{"formula": "GaBN₂", "sg": "P4̄m2", "xc": "MACE-MPA-0 (machine-learned potential)", "lowest zone-center optical phonon frequency (negative if imaginary) [1/cm]": 317.0}
{"formula": "NbCrW4CN5", "sg": "Pm", "xc": "MACE-MPA-0 (machine-learned potential)", "lowest zone-center optical phonon frequency (negative if imaginary) [1/cm]": 91.47}
{"formula": "Cu₇Sn", "sg": "Fm3̄m", "xc": "GFN1-xTB (tight binding)", "lowest zone-center optical phonon frequency (negative if imaginary) [1/cm]": 70.47}
{"formula": "Ta₄OsFe₃", "sg": "P4/mmm", "xc": "PET-OMat-S (machine-learned potential)", "lowest zone-center optical phonon frequency (negative if imaginary) [1/cm]": 98.54}
{"formula": "GaB₂NSb₂", "sg": "P3m1", "xc": "GGA-PBEsol", "lowest zone-center optical phonon frequency (negative if imaginary) [1/cm]": 69.83}
{"formula": "Y₂P", "sg": "P4/nmm", "xc": "HSE", "lowest zone-center optical phonon frequency (negative if imaginary) [1/cm]": 100.0}
{"formula": "Cu₇Au", "sg": "P6̄m2", "xc": "EAM (force field)", "lowest zone-center optical phonon frequency (negative if imaginary) [1/cm]": 62.09}
{"formula": "AgCu₃In₃", "sg": "I4mm", "xc": "MACE-MPA-0 (machine-learned potential)", "lowest zone-center optical phonon frequency (negative if imaginary) [1/cm]": 29.90}
{"formula": "C10H10I4N2Pt", "sg": "C2/m", "xc": "r2SCAN+D3(BJ)", "lowest zone-center optical phonon frequency (negative if imaginary) [1/cm]": 31.20}
{"formula": "GaAl₄PAs₄", "sg": "Imm2", "xc": "GGA-PBEsol", "lowest zone-center optical phonon frequency (negative if imaginary) [1/cm]": 65.04}
{"formula": "Pt₂Tl₃", "sg": "P3̄m1", "xc": "PET-OMat-S (machine-learned potential)", "lowest zone-center optical phonon frequency (negative if imaginary) [1/cm]": 51.74}
{"formula": "Y₂AgZn₄Ga₃", "sg": "P4̄m2", "xc": "HSE", "lowest zone-center optical phonon frequency (negative if imaginary) [1/cm]": 62.53}
{"formula": "Li₃PO₄", "sg": "Pnma", "case": "+1% biaxial strain in the (010) plane", "xc": "r²SCAN", "lowest zone-center optical phonon frequency (negative if imaginary) [1/cm]": 91.71}
{"formula": "SrCuSn", "sg": "P6₃/mmc", "xc": "HSE", "lowest zone-center optical phonon frequency (negative if imaginary) [1/cm]": 54.54}
{"formula": "antiperovskite Ba₃SnO", "case": "+3% uniaxial strain along [001], other dimensions held", "xc": "GGA-PBEsol", "lowest zone-center optical phonon frequency (negative if imaginary) [1/cm]": 39.65}
{"formula": "Mn₃CoPtNi", "sg": "P4mm", "xc": "SevenNet-l3i5 (machine-learned potential)", "lowest zone-center optical phonon frequency (negative if imaginary) [1/cm]": 94.35}
{"formula": "CrGa₁₂", "sg": "Im3̄", "xc": "GGA-PBEsol", "lowest zone-center optical phonon frequency (negative if imaginary) [1/cm]": 73.94}
{"formula": "RbKZnSe", "sg": "F4̄3m", "xc": "r²SCAN", "lowest zone-center optical phonon frequency (negative if imaginary) [1/cm]": 54.99}
{"formula": "HgBe₄Se₂Te₃", "sg": "R3m", "xc": "MACE-MPA-0+D3(BJ) (machine-learned potential)", "lowest zone-center optical phonon frequency (negative if imaginary) [1/cm]": 18.74}
{"formula": "U2Zr", "sg": "P6/mmm", "xc": "GGA-PBEsol", "lowest zone-center optical phonon frequency (negative if imaginary) [1/cm]": 107.1}
{"formula": "C₇H₈Se", "sg": "P2₁", "case": "at 1 GPa", "xc": "r2SCAN+D3(BJ)", "lowest zone-center optical phonon frequency (negative if imaginary) [1/cm]": 37.33}
{"formula": "Mn₄AgC₂As", "sg": "P6̄m2", "xc": "PET-OMat-S (machine-learned potential)", "lowest zone-center optical phonon frequency (negative if imaginary) [1/cm]": 59.21}
{"formula": "Sr2Rh2Pd", "sg": "Immm", "xc": "PET-OMat-S (machine-learned potential)", "lowest zone-center optical phonon frequency (negative if imaginary) [1/cm]": 77.16}
{"formula": "Sc₅Fe₄Pd", "sg": "P4/mmm", "xc": "MACE-MPA-0 (machine-learned potential)", "remark": "doubtful: it relaxed to a cell whose proportions differ from the given one's by over 8%", "lowest zone-center optical phonon frequency (negative if imaginary) [1/cm]": 49.26}
{"formula": "MnFe₄Ni₃", "sg": "Pmm2", "xc": "MACE-MPA-0 (machine-learned potential)", "lowest zone-center optical phonon frequency (negative if imaginary) [1/cm]": 90.76}
{"formula": "Mn₂AlGa", "sg": "P4/mmm", "xc": "SevenNet-l3i5 (machine-learned potential)", "lowest zone-center optical phonon frequency (negative if imaginary) [1/cm]": 188.0}
{"formula": "Sc₄Co₂NiZn", "sg": "R3̄m", "xc": "GGA-PBEsol", "lowest zone-center optical phonon frequency (negative if imaginary) [1/cm]": 100.3}
{"formula": "Ga3Al5N7As", "sg": "P3m1", "xc": "PET-MAD-S 1.6 (machine-learned potential)", "lowest zone-center optical phonon frequency (negative if imaginary) [1/cm]": 26.37}
{"formula": "CB₄Cl₆O", "sg": "R3m", "case": "at 1 GPa", "xc": "r2SCAN+D3(BJ)", "lowest zone-center optical phonon frequency (negative if imaginary) [1/cm]": 38.63}
{"formula": "K₂PdS₂", "sg": "Cmc2₁", "xc": "r²SCAN", "lowest zone-center optical phonon frequency (negative if imaginary) [1/cm]": 24.43}
{"formula": "C₄Cl₄S₃", "sg": "P1̄", "xc": "rVV10", "lowest zone-center optical phonon frequency (negative if imaginary) [1/cm]": 42.43}
{"formula": "KSbBr₄", "sg": "C2/m", "xc": "SevenNet-0+D3(BJ) (machine-learned potential)", "lowest zone-center optical phonon frequency (negative if imaginary) [1/cm]": -52.43}